4H-SiC, nitrogen in an interstitial position, 4H polytype, charge +2, spin 1/2, about Cs symmetry, nucleus: Si with 4 C at 1.84 to 1.90 Å, 2.65 Å from the atom with the most spin / HSE06 (remark: the isotropic part lacks core polarization) / ²⁹Si A-tensor principal component of least magnitude: -26.1 MHz / ²⁹Si principal hyperfine coupling constant (intermediate in magnitude): -27.0 MHz / ²⁹Si principal hyperfine coupling constant of largest magnitude: -68.8 MHz
Si, pair made of boron on a lattice site and chromium in an interstitial position, charge 0, spin 5/2, about C3v symmetry, nucleus: Si with 4 Si at 2.34 to 2.36 Å, 4.81 Å from the atom with the most spin, mean of 3 alike / HSE06 (remark: the isotropic part lacks core polarization) / ²⁹Si A-tensor principal component of least magnitude: -4.10 MHz / ²⁹Si principal hyperfine coupling constant (intermediate in magnitude): -4.16 MHz / ²⁹Si principal hyperfine coupling constant of largest magnitude: -5.03 MHz
β-Si3N4 (P6_3/m, no. 176), substitutional iron on the silicon site, charge -2, spin 2, about Cs symmetry, nucleus: Si with 4 N at 1.65 to 1.75 Å, 3.08 Å from the atom with the most spin / HSE06 (remark: the isotropic part lacks core polarization) / ²⁹Si A-tensor principal component of least magnitude: -0.38 MHz / ²⁹Si principal hyperfine coupling constant (intermediate in magnitude): -0.48 MHz / ²⁹Si principal hyperfine coupling constant of largest magnitude: -1.63 MHz
alpha-quartz SiO2 (P3221), P on Si's site next to a vacancy of O, charge 0, spin 1/2, about C1 symmetry, nucleus: Si with 3 O at 1.64 Å, with the most spin / HSE06 (remark: the isotropic part lacks core polarization) / ²⁹Si A-tensor principal component of least magnitude: -939 MHz / ²⁹Si principal hyperfine coupling constant (intermediate in magnitude): -942 MHz / ²⁹Si principal hyperfine coupling constant of largest magnitude: -1061 MHz